PtSi thermal ALD (Pt(CH2CHCH2)2 → Si2H6 pulse sequence) on PtSi(011) (Si-terminated, b < a < c), doses: 10 Pa for 2 s then 100 Pa for 10 s, with 5 s purges / a mean-field microkinetic model on r2SCAN+rVV10//rev-vdW-DF2 (worse than guessing on published processes) (remark: this model missed its lab check; growth from the precursor alone may be false; the model has no sink for the precursor's carbon, so any that stays limits growth; saturation is unsure, as dense layers rebuild the surface; no growth of PtSi; that may be false, as this functional puts deposition too far uphill) / net growth per cycle (GPC) of Pt at 100 °C 0.00 atoms/nm² / net growth per cycle (GPC) of Si at 100 °C 0.00 atoms/nm²